Computed values

crystal & space group & method & result \\
\hline
Co2PdPtGe2 & P4mm & DFT-r2SCAN & ⟨V_Bader⟩(Co) 10.8 Å3; ⟨V_Bader⟩(Pd) 16.2 Å3; ⟨V_Bader⟩(Pt) 18.9 Å3; ⟨V_Bader⟩(Ge) 12.8 Å3 \\
HfPtCu4 & F-43m, no. 216 & DFT-r2SCAN & ⟨V_Bader⟩(Hf) 12.7 Å3; ⟨V_Bader⟩(Pt) 20.4 Å3; ⟨V_Bader⟩(Cu) 11.6 Å3 \\
CeEuCuTeSe2 & Cmcm, no. 63 & r2SCAN+rVV10 & ⟨V_Bader⟩(Ce) 21.2 Å3; ⟨V_Bader⟩(Eu) 21.6 Å3; ⟨V_Bader⟩(Cu) 15.2 Å3; ⟨V_Bader⟩(Te) 38.8 Å3; ⟨V_Bader⟩(Se) 34.3 Å3 \\
Ti2NbMo & Cmcm, no. 63 & DFT-r2SCAN & ⟨V_Bader⟩(Ti) 12.4 Å3; ⟨V_Bader⟩(Nb) 21.0 Å3; ⟨V_Bader⟩(Mo) 21.1 Å3 \\